Simulation summary

step Ru(acac)2(CO)2* → Ru(CH3C(O)CHC(CH2)O)(acac)(CO)2* + H* on an Ru(10-15) slab carrying 4.1 preadsorbed CH3 per nm², 1.69 nm² cell, acac: acetylacetonate
functional: rev-vdW-DF2
remark: this method missed its lab check on clean surfaces' barriers; any barrier to entering the layer is left out
energy of the transition state relative to the gas-phase reactant: -1.85 eV

cubic Ni3Al (Pm-3m), random distribution of interstitial oxygen, concentration of 5.8 per 100 lattice sites, magnetic moments initialized parallel, no lattice vibrations, isotropic average, spin-up and spin-down channels conducting in parallel
functional: r2SCAN + Kubo-Greenwood on PBEsol geometries
remark: not checked against measurements; spin mixing could raise it; any ferromagnetism of this host is weak, and may not be real; this functional tends to overestimate metals' moments
residual resistivity: 122 μΩ cm
residual resistivity per defect concentration: 21 μΩ cm per % of sites

Al diffusion along the Σ3 (110) twist grain boundary in bcc Mo
functional: RPBE
remark: the same calculation in r2SCAN missed its lab check
activation energy including any defect formation (along [1-12]): 3.41 eV
activation energy including any defect formation (along [1-1-1]): 3.22 eV
activation energy in the easiest direction minus the bulk's: -0.77 eV
activation energy in the easiest direction minus the bulk's, plus the segregation energy: -0.74 eV

bare TiN(100), P atom (in Cl2P; bonded to 2 Cl, and to Ti of the surface) of reacted PCl3 (split into Cl2P (on Ti) and Cl (on Ti)), coverage 0.86 per nm²
functional: r2SCAN+rVV10
remark: other products may be lower
shortest bond length P-Cl: 2.16 Å
longest bond length P-Cl: 2.19 Å
bond length P-Ti (to the surface): 2.63 Å
height above the adsorbate-free surface's top heavy atom: 2.5 Å

tin silicate model compound SiF3-OSn(OH)3 undergoing Si–O cleavage by HF in aqueous medium, 3 added explicit waters, c(etchant) = 1 mol/L, along the associative path
functional: ωB97M-V/SMD//B3LYP-D4
remark: this method missed its lab check; the change with temperature is unreliable; the metal has fewer neighbors than in many solids, so may react far more easily than its film; the metal may hold too few waters; forms with a further bridge, which can be much lower, were left out
Gibbs energy barrier at 80 °C (largest rise from the reactants or any minimum reached first): 27.7 kJ/mol
log10 of the Eyring rate per bond in s⁻¹ (80 °C, 1 mol/L of etchant): 8.8

antipolar o-HfO2 (Pbca) with 6.25% Ca cation substitution compensated by 3.12% vacancies on the O sublattice, on a (001) polar-phase template at +2% epitaxial strain, in its own energetically favored orientation, one Hf30Ca2O62 quasirandom configuration
functional: DFT-LDA
remark: not checked against measurements
shortest edge of the pseudocubic cell: 4.884 Å
middle edge of the pseudocubic cell: 5.080 Å
longest edge of the pseudocubic cell: 5.294 Å

cubic Y2O3 (Ia-3), Si on Y's site, charge 0, spin 1/2, on the Y site with 6 O at a mean 2.28 Å, about C1 symmetry, nucleus: Y with 6 O at 2.20 to 2.65 Å, with the most spin
functional: PBEsol on HSE06 geometries
remark: hardly checked against measurements for such a metal; this charge is never the stable one; the orbital term is left out, and may be large; the isotropic part lacks core polarization
isotropic ⁸⁹Y hyperfine coupling a: -80.3 MHz
axial ⁸⁹Y hyperfine coupling b (A∥ = a + 2b): -3.69 MHz

4H-SiC(0001) with single-bilayer steps and hydrogen passivation everywhere but the reaction site, reaction GeH4(g) → GeH3* + H* (dissociative adsorption) at two neighbouring atoms of a step's edge (bare C and bare C), surface cell area 2.62 nm²
functional: r2SCAN+rVV10
remark: its electronic state is in doubt; the saddle covers only part of the step
zero-point correction to the activation barrier (from the adsorbed state): -0.07 eV
zero-point correction to the transition-state energy (relative to the separated reactants): -0.05 eV

reaction Ti(N(CH3)2)2Cl2* → Ti(N(CH3)2)2Cl* + Cl* on Al-terminated Al3Ti(110) precovered with 2.9 N(CH3)2 per nm², 1.4 nm² surface supercell
functional: rev-vdW-DF2
remark: this method missed its lab check on clean surfaces' barriers; the layer rearranges into a higher form than its reference, and a lower one may exist; the barrier may be too high, as the path starts above the reactants' lowest state; the program warned about an electronic state
activation barrier from the adsorbed reactant: 0.59 eV

rutile-type TiO2 with 2 Mg and 4 Sb substituted on the Ti sublattice per 12-formula-unit cell, lowest arrangement found, stress-free, space group Pmmn, the ideal rutile cell's axes a ≤ b
functional: DFT-LDA
remark: the same calculation in r2SCAN+rVV10 missed its lab check; undoped rutile TiO2 comes out much too soft
soft-mode frequency along a: 65 cm-1
soft-mode frequency along b: 65 cm-1
soft-mode frequency along c: 170 cm-1
soft-mode share of the ionic permittivity along a: 0.18
soft-mode share of the ionic permittivity along b: 0.18
soft-mode share of the ionic permittivity along c: 0.14

TiO2 (anatase, 16 f.u.) with Zn on 1 of the Ti sites and F on 2 of the O sites, most stable of the configurations tested, unstressed
functional: DFT (PBEsol)
remark: the same calculation in r2SCAN+rVV10 missed its lab check; these methods wrongly put other TiO2 phases below rutile
energy relative to the rutile phase: -33.7 meV per formula unit

clean Ir(111) surface, C atom (in C5O5W; bonded to O and W; one of 3 alike) of the adsorbed product of the step W(CO)6 → W(CO)5* + CO*, areal coverage of 0.98 per square nanometer
functional: r2SCAN ΔSCF on r2SCAN+rVV10 geometries
remark: its lab check passed, but had no case like this; the product may have lower forms
core-level C 1s binding energy (from the Fermi level, calibrated to one measured line): 285.66 eV

splitting of surface-bound CH3NC into surface-bound CH2NC and one hydrogen adatom on the silicon/titanium-terminated (131) face of C54 TiSi2 (a-axis shortest, c-axis longest)
functional: rev-vdW-DF2
C-H distance in the transition state (breaking bond): 1.74 Å
magnitude of the transition state's imaginary frequency (rigid slab): 735 cm-1
net Bader charge on the adsorbate in the transition state: -1.62 e
zero-point correction to the forward barrier: -0.16 eV

wurtzite GaN, vacancy-F pair (V_Ga–F_i), total spin moment of 2 μB in the 0 charge state and 1 μB in the -1 charge state
functional: HISS
remark: the same atoms are lower as another defect; the spin is unsure; such values missed their lab check
vertical emission energy if radiative (electron capture at charge 0): 1.27 eV
vertical photoionization energy (electron release from charge -1): 2.75 eV
vertical emission energy if radiative (hole capture at charge -1): 1.30 eV
vertical photoionization energy (hole release from charge 0): 2.79 eV

trigonal Ta2N (P-31m), Br at an interstitial site (Br_i), p(Br2) = 1 bar, compound formation neglected
functional: DFT (r2SCAN)
remark: not checked against measurements; the lowest interstitial has a host atom off its site, which may take a high barrier to reach; in the undisturbed crystal it would dissolve less, bind to vacancies more strongly and perhaps move faster; the small cell strains the interstitial, raising its energy
log10 of the solubility in Br atoms per host atom (100 °C): -108.1
log10 of the solubility in Br atoms per host atom (400 °C): -62.1
log10 of the solubility in Br atoms per host atom (800 °C): -40.8

w-AlN, S-vacancy pair (S_N–V_Al), total spin moment of 1 μB in the -1 charge state and 0 μB in the -2 charge state
functional: hybrid DFT (HSE06)
transition level above valence band (-1/-2): 2.47 eV
transition level below conduction band (-1/-2): 3.12 eV

La/Ta co-doped tetragonal ZrO2 (P42/nmc) with 6.25% La and 6.25% Ta on the cation sites, on a (001) polar-phase template at -2% epitaxial strain, in its own energetically favored orientation, one Zr28La2Ta2O64 quasirandom configuration
functional: HSE06 on r2SCAN+rVV10 geometries
remark: not checked against measurements
highest filled level relative to the polar Pca21 film's (aligned at the anions): -0.12 eV
lowest empty level relative to the polar Pca21 film's (aligned at the anions): 0.08 eV

a-In-Zn-O (cation ratio In:Zn = 1:2), In atom (bonded to 4 O and 1 H; to 4 O without the defect; 1.87 Å from the defect) at an O vacancy holding one H (charge +1; as H on metal; the missing O was bonded to 1 In and 3 Zn; nearest metals Zn at 1.7 Å, In at 1.9 Å, Zn at 2.2 Å, Zn at 2.7 Å and In at 3.3 Å)
functional: DFT (r2SCAN)
remark: such values missed their lab check, which had only other elements; a learned potential made the glass
quadrupole coupling C_Q of ¹¹⁵In: -188 MHz
field-gradient asymmetry η: 0.77

ordered Hf0.5Zr0.5O2 (Cmmm), Li at an interstitial site (Li_i)
functional: r2SCAN with HSE06 band edges + a polaron self-interaction correction
remark: the carriers may be the host's own; a lower state may be missing
zero phonon line (hole capture at charge 0): 4.76 eV
relaxation energy (hole capture at charge 0): 0.86 eV
mean phonon energy (hole capture at charge 0): 79 meV
lower bound on the Huang Rhys factor (hole capture at charge 0): 10.9
classical barrier to nonradiative capture (hole capture at charge 0): 4.41 eV
emission width at 300 K (hole capture at charge 0): 0.64 eV

(10-16) symmetric tilt boundary about the [1-210] axis in hexagonal close-packed Ti
functional: DFT (r2SCAN)
remark: not checked against measurements; r2SCAN puts another bulk phase lower
work of separation: 3.41 J/m²

H-terminated Si(111), reaction GeH3SiH3(g) + H* → GeH3* + SiH4(g) (exchange with a surface group; the molecule's Ge atom gives one of its own H atoms to the leaving group, and takes the surface's) at a surface Si atom, 1.15 nm² surface cell
functional: rev-vdW-DF2//r2SCAN+rVV10
remark: not checked against measurements
adsorption energy before reaction (negative if bound): -0.25 eV
reaction energy (from the separated reactants to the separated products): -0.33 eV
reaction energy (from the separated reactants to the adsorbed products, before desorption): -0.52 eV
desorption energy of the gaseous product: 0.19 eV

6-layer MoS2 (stacking AbA, CaC, AbA, BcB, AbA, BcB), site order: bottom to top, uppercase = anion
functional: rev-vdW-DF2
remark: not checked against measurements; this method probably binds layers somewhat too strongly
interlayer binding energy (per interface): 22.66 meV/Å²

Sb occupying Si sites at the coincidence-lattice interface of tetragonal MoSi2(110) against N-terminated TaN(0001) (WC structure), one solute per 0.71 nm² of interface, lattice-matched at 4:9 surface cells with a 0.1° twist, mismatch strain of 2.8% and 2.5% taken up by TaN
functional: DFT (r2SCAN)
remark: not checked against measurements; an idealized interface, with no sites tried inside the TaN; the solute relaxes over 1 Å off that site
segregation energy from a substitutional site in bulk MoSi2 (negative if bound) (most stable site): -1.55 eV

β-Si3N4(0001) with 6.0 NH2/nm² and 6.0 NH/nm², band of the bend of NH bonded to two Si (2 modes per cell) at the reacting site before the step N-H* + SiCl4 → N-SiCl3* + HCl, 1.5 nm² supercell
functional: DFT (PBEsol)
remark: not checked against measurements; rough, from few k-points
infrared intensity (per cell, summed over both in-plane directions): 400 km/mol

amorphous In-Ga-Zn oxide (In:Ga:Zn = 3:2:1), O atom (bonded to 3 In and 1 Ga; 3.08 Å from the defect) at interstitial H (charge -1; as a hydroxyl; nearest metals Ga at 2.3 Å, In at 2.3 Å, In at 2.6 Å, In at 2.9 Å and Ga at 2.9 Å)
functional: DFT (r2SCAN)
remark: not checked against measurements; a learned potential made the glass; it may ionize in a larger cell; metals trap two of the electrons, and in HSE06 such forms are almost never as stable as charge +1; without the cell's charged background, about 0.2 eV higher per unit of positive charge; with the core hole its sign may differ
initial-state O 1s binding-energy shift (relative to its element's mean in the defect-free film): -0.21 eV
initial-state O 1s binding-energy shift (relative to the same atom without the defect): -0.14 eV

V_O–2F complex near the interface of SiO2 on the polar GaN faces, N-face (000-1) GaN/a-SiO2 interface 2, 1.4 Å into the SiO2
functional: HISS
remark: one site in one model; includes a wider rearrangement of the stack; not checked against measurements
binding energy (positive if bound) relative to 2 free F atoms (Fermi level at the VBM of GaN): 4.16 eV
binding energy (positive if bound) relative to 2 free F atoms (Fermi level at mid-gap of GaN): 8.22 eV

amorphous In-Ga-Zn oxide (In:Ga:Zn = 2:3:1), O atom (neighbours Ga at 1.76 Å (which has 3 O), In at 2.06 Å (6 O), Zn at 2.17 Å (5 O); 3.11 Å from the defect) at an O vacancy (charge +2; the missing O was bonded to 2 In and 2 Ga; nearest metals Ga at 2.4 Å, In at 2.5 Å, Ga at 2.6 Å, In at 2.9 Å and In at 3.6 Å), 1 eV broadening, energy scale calibrated to ZnO's measured peak
functional: LAK with a full core hole on r2SCAN geometries
remark: such values missed their lab check; a learned potential made the glass
peak energy of the O K-edge absorption (5th of 5 peaks): 545.5 eV

bare monoclinic HfO2(001), surface Hf atom (bonded to 5 O, and to Cl of the adsorbate; 0.9 Å below the adsorbate-free surface's top heavy atom; Hf-O 1.97 to 2.45 Å, Hf-adsorbate Cl 2.76 Å; one of 2 alike) beside reacted Si2Cl6 (split into Cl4Si2 (on O) and 2 × Cl (on Hf)), coverage 0.95 per nm²
functional: HSE06 ΔSCF on r2SCAN+rVV10 geometries
remark: its lab check passed, but had no case like this; the surface is metastable, as it has a lower form; other products may be lower; less sure for a transition metal in a compound
core-level Hf 4f7/2 binding-energy shift (relative to the substrate's own line): -0.30 eV

wurtzite ZnO, In-N pair (In_Zn–N_O), charge +1, spin 1/2, about C1 symmetry, nucleus: Zn with 3 O at 1.93 to 1.96 Å and 1 N at 2.12 Å, 2.12 Å from the atom with the most spin
functional: r2SCAN on HSE06 geometries
quadrupole coupling eQVzz/h of ⁶⁷Zn: 33.0 MHz
net spin on the atom (in its Voronoi cell): 0.062 electrons

a-Ga-Zn-O (cation ratio Ga:Zn = 2:1), O atom (bonded to 2 Ga and 1 Zn at 1.80 to 1.99 Å) (the lower in coupling of 2 such), quenched structure 3, no defects
functional: HSE06 on r2SCAN geometries
remark: such values missed their lab check; a learned potential made the glass
quadrupole coupling C_Q of ¹⁷O: -5.16 MHz

bare Cu(100) surface, ordered monolayer of the phosphonic acid C6H2F5O3P (R-PO(OH)2 → RPO3H* + ½ H2, R = pentafluorophenyl), 2.63 molecules/nm², 1 per cell
functional: BEEF-vdW on rev-vdW-DF2 geometries
remark: not checked against measurements
reaction energy per molecule (from the uncoated surface and the gas, negative if favourable): -1.38 eV
work function of the uncoated surface: 4.74 eV

luzonite Ga3AlAs4 (P-43m), Sr on Ga's site, an ordered alloy
functional: hybrid DFT (HSE06)
remark: a lower state may be missing; not checked against measurements
transition level above valence band (0/-1): 0.45 eV
transition level below conduction band (0/-1): 1.23 eV